Simulation summary

At the PBEsol level, AsSAt [P21/m, monoclinic] (remark: without LO-TO splitting) shows a top optical phonon of 314 cm-1.
According to PBEsol, CaAl2S4 [Cccm, orthorhombic] has an energy of formation of -1.44 eV/atom.